DFT results

Crystal & Space group & Case & Theory & Result \\
\hline
Ca2Pd2Si & Fdd2 & (111) surface, ending in CaPd over Ca & r2SCAN & workfunction 2.97 eV \\
Mg(NO$_{3}$)$_{2}$(1 0 0) & Pa-3, #205 & half a plane of Mg termination above O & r2SCAN & change in distance of the outermost Mg atoms from the slab midplane on relaxation -1.46 Å \\